Crystal  Space group  Case  Method  Remark  Quadrupole coupling eQVzz/h of ⁴⁷Ti [MHz]
Si2N2O  Cmc21  Ti on Si's site, charge -2, spin 1, about C1 symmetry, nucleus: Ti with 1 O at 1.91 Å and 3 N at 2.05 to 2.08 Å, part of the defect and with the most spin  DD-PBE0 on HSE06 geometries  not checked against measurements; this charge is never the stable one; the ground state is unsure  -10.2